Crystal; Space group; Method; Fermi-level density of states [per eV per atom]
Zr2NbAl2; P4/mbm; DFT-r2SCAN; 0.79
Hf3RhIr2; No. 123; DFT-r2SCAN; 0.64
SrRh2Si; No. 194; DFT-r2SCAN; 0.44
SrAu2Zn4; No. 136; DFT-r2SCAN; 0.33
CaBi2RhO6; P21/c; DFT-r2SCAN; 0.24
MgRu2Al3; No. 123; DFT-r2SCAN; 0.21
MgZr2Ni; P4mm; DFT-r2SCAN; 0.68
Mg6Ag5Bi; No. 71; DFT-r2SCAN; 0.28
ZrTiAl2; P4/mmm; DFT-r2SCAN; 0.78
Ti3Nb2Zn3; Immm; DFT-r2SCAN; 0.70
V13Mo3; No. 38; DFT-r2SCAN; 1.35
Ta4CrRu3; No. 123; DFT-r2SCAN; 0.73